Q: What does hybrid DFT (HSE06) give for the (010) monoclinic RbO2F2 surface (space group C2/m) (film 6.6 angstroms in thickness)?
A: The computed VBM–CBM gap is 0.00 eV.

Task: estimate the DFT-PBEsol result for monoclinic IrSbP (space group P21/c).
Answer: electron band mass 0.48 m_0

Q: What does DFT (LDA) give for the (100) surface of NaAlSi (space group P4/nmm) (6.2 Å film)?
A: The surface formation energy is 0.83 J/m^2.

Q: What does DFT-PBEsol give for a (100)-oriented film of Al3ZnTi2 (~8 Å thick, indexed on the ordered crystal's axes)?
A: The cell length a is 3.972 Å, the length of lattice vector b is 12.01 Å, the mean nearest-neighbor separation is 2.709 Å and the separation of the outermost nuclei along the surface normal is 5.787 Å.

Task: estimate the DFT (r2SCAN) result for monoclinic PbSn2Cd3Na3K3S12 (space group C2).
Answer: volume 27.0 Å3/atom

Task: estimate the DFT (r2SCAN) result for the V_Tm^{0} defect in cubic Laves phase Ir2Tm (calculated in a cell of 24 atoms) (remark: doubtful: the cells may be in different spin or electronic states, so their differences needn't come from the stated change).
Answer: near-Fermi-level density of states (DOS, window half-width ≈ 0.4 eV) 1.333 states/eV per atom, DOS spin polarization near E_F -48.44 %, total spin moment per cell 14.01 μ_B and largest on-site spin moment 1.695 μ_B

Q: What does vdW-DF give for the (11-20) PbZr2C MAX phase surface (film 5.1 angstroms in thickness) (remark: doubtful: it includes the strain energy of another functional's geometry)?
A: The surface formation energy is 1.74 J/m^2.

Q: What does r²SCAN+D3(BJ) give for monoclinic Pt2VS4Te2 (space group C2/m)?
A: The magnetic moment per atom is 0.16 μB per atom.